{"formula": "Sr2Pd12Ga7", "sg": "P-6", "case": "(41-50) surface", "xc": "r2SCAN", "remark": "perhaps lowered by a distortion", "E_surf [J m⁻²]": 1.24}
{"formula": "orthorhombic Pr2Cu5Al5", "sg": "Pmmm", "xc": "r2SCAN", "shear modulus G [GPa]": 54, "tensile modulus [GPa]": 137}
{"formula": "tetragonal La8Ge5S", "sg": "I-4", "xc": "r2SCAN", "remark": "42% if the elements aren't told apart", "percentage of total facet area from the dominant form in the equilibrium morphology [%]": 19}
{"formula": "monoclinic Rb2(SeH)I", "sg": "P2_1/m", "xc": "r2SCAN+rVV10", "shear modulus G [GPa]": 6, "tensile modulus [GPa]": 15}
{"formula": "orthorhombic Gd4Mo4O11", "sg": "Pbam", "case": "(011) surface plane", "xc": "r2SCAN", "E_surf [J m⁻²]": 1.85}
{"formula": "rhombohedral Fe4CoIn2", "sg": "R-3m", "case": "(0001) surface plane", "xc": "r2SCAN", "work function [eV]": 4.31}
{"formula": "orthorhombic GdCoSn2", "sg": "Cmcm", "xc": "r2SCAN", "V/N [A^3/atom]": 21.0}
{"formula": "monoclinic MgAsSe3", "sg": "C2/m", "xc": "r2SCAN+rVV10", "formation energy from the elements [eV/atom]": -0.61}